Simulation summary

- Ga₅IrRu₄ (No. 123): r2SCAN Ru-4d N(E_F) per eV per Ru atom 1.42, Ir-5d N(E_F) per eV per Ir atom 0.34, Ga-4s N(E_F) per eV per Ga atom 0.019, Ga-4p N(E_F) per eV per Ga atom 0.12
- NNb₃Ni (No. 63): r2SCAN Nb-4d N(E_F) per eV per Nb atom 1.23, Ni-3d N(E_F) per eV per Ni atom 1.11, N-2p N(E_F) per eV per N atom 0.093
- Ta4Nb (I4/m): r2SCAN Ta-5d N(E_F) per eV per Ta atom 1.10, Nb-4d N(E_F) per eV per Nb atom 1.08
- Au₈SiSn₂ (No. 12): r2SCAN Au-5d N(E_F) per eV per Au atom 0.10, Sn-5s N(E_F) per eV per Sn atom 0.11, Sn-5p N(E_F) per eV per Sn atom 0.43, Si-3p N(E_F) per eV per Si atom 0.42
- Ga₂Sc₃Zn (No. 164): r2SCAN Sc-3d N(E_F) per eV per Sc atom 0.85, Zn-3d N(E_F) per eV per Zn atom 0.015, Ga-4s N(E_F) per eV per Ga atom 0.019, Ga-4p N(E_F) per eV per Ga atom 0.14
- C₂SbSnTi₄ (No. 187): r2SCAN Ti-3d N(E_F) per eV per Ti atom 0.80, Sn-5s N(E_F) per eV per Sn atom 0.030, Sn-5p N(E_F) per eV per Sn atom 0.22, C-2p N(E_F) per eV per C atom 0.058, Sb-5s N(E_F) per eV per Sb atom 0.023, Sb-5p N(E_F) per eV per Sb atom 0.41
- CaSrY₂ (No. 99): r2SCAN Sr-4d N(E_F) per eV per Sr atom 0.50, Ca-3d N(E_F) per eV per Ca atom 0.47, Y-4d N(E_F) per eV per Y atom 0.88
- Cr₂Fe₁₀Y (No. 71): r2SCAN Y-4d N(E_F) per eV per Y atom 0.26, Cr-3d N(E_F) per eV per Cr atom 0.62, Fe-3d N(E_F) per eV per Fe atom 0.38
- Ti2Cr (Cmcm): r2SCAN Ti-3d N(E_F) per eV per Ti atom 0.70, Cr-3d N(E_F) per eV per Cr atom 0.41
- MnMoP (No. 62): r2SCAN Mo-4d N(E_F) per eV per Mo atom 0.61, Mn-3d N(E_F) per eV per Mn atom 0.58, P-3p N(E_F) per eV per P atom 0.068
- Ca₂GaGe (No. 38): r2SCAN Ca-3d N(E_F) per eV per Ca atom 0.22, Ga-4s N(E_F) per eV per Ga atom 0.011, Ga-4p N(E_F) per eV per Ga atom 0.36, Ge-4s N(E_F) per eV per Ge atom 0.002, Ge-4p N(E_F) per eV per Ge atom 0.17
- Al₃PtY (No. 107): r2SCAN Y-4d N(E_F) per eV per Y atom 0.74, Pt-5d N(E_F) per eV per Pt atom 0.18, Al-3p N(E_F) per eV per Al atom 0.28
- Ba₃Co₄Ge₄ (No. 217): r2SCAN Ba-5d N(E_F) per eV per Ba atom 0.23, Co-3d N(E_F) per eV per Co atom 0.72, Ge-4s N(E_F) per eV per Ge atom 0.027, Ge-4p N(E_F) per eV per Ge atom 0.24
- FeLa₃ (No. 63): r2SCAN La-5d N(E_F) per eV per La atom 0.81, La-4f N(E_F) per eV per La atom 0.085, Fe-3d N(E_F) per eV per Fe atom 0.53
- AsAu₂Ca₂P (No. 187): r2SCAN Ca-3d N(E_F) per eV per Ca atom 0.013, Au-5d N(E_F) per eV per Au atom 0.011, As-4s N(E_F) per eV per As atom 0.004, As-4p N(E_F) per eV per As atom 0.034, P-3p N(E_F) per eV per P atom 0.032
- Ca₂Se₃Y (No. 164): r2SCAN+rVV10 Ca-3d N(E_F) per eV per Ca atom 0.16, Y-4d N(E_F) per eV per Y atom 0.84, Se-4p N(E_F) per eV per Se atom 0.039
- AlPdPt₂Zn₂Zr₃ (No. 38): r2SCAN Zr-4d N(E_F) per eV per Zr atom 0.84, Pd-4d N(E_F) per eV per Pd atom 0.16, Pt-5d N(E_F) per eV per Pt atom 0.17, Zn-3d N(E_F) per eV per Zn atom 0.009, Al-3p N(E_F) per eV per Al atom 0.48
- AgAl₃La₃ (No. 12): r2SCAN La-5d N(E_F) per eV per La atom 0.78, La-4f N(E_F) per eV per La atom 0.095, Ag-4d N(E_F) per eV per Ag atom 0.060, Al-3p N(E_F) per eV per Al atom 0.43
- Ba2IrPd3Sn4 (P-4m2): r2SCAN Ba-5d N(E_F) per eV per Ba atom 0.49, Ir-5d N(E_F) per eV per Ir atom 0.72, Pd-4d N(E_F) per eV per Pd atom 0.25, Sn-5s N(E_F) per eV per Sn atom 0.050, Sn-5p N(E_F) per eV per Sn atom 0.55
- FeNbTi₄ (No. 12): r2SCAN Ti-3d N(E_F) per eV per Ti atom 0.94, Nb-4d N(E_F) per eV per Nb atom 0.81, Fe-3d N(E_F) per eV per Fe atom 0.36
- FeZn₃ (No. 221): r2SCAN Fe-3d N(E_F) per eV per Fe atom 0.86, Zn-3d N(E_F) per eV per Zn atom 0.009
- AgIn₂ (No. 225): r2SCAN Ag-4d N(E_F) per eV per Ag atom 0.050, In-5s N(E_F) per eV per In atom 0.095, In-5p N(E_F) per eV per In atom 0.36
- Ag₃Cl₈Pu (No. 12): r2SCAN+rVV10 Ag-4d N(E_F) per eV per Ag atom 0.92, Pu-6d N(E_F) per eV per Pu atom 0.068, Pu-5f N(E_F) per eV per Pu atom 0.20, Cl-3p N(E_F) per eV per Cl atom 0.44
- Ag₄Mg₃Sc₂ (No. 164): r2SCAN Sc-3d N(E_F) per eV per Sc atom 1.42, Ag-4d N(E_F) per eV per Ag atom 0.058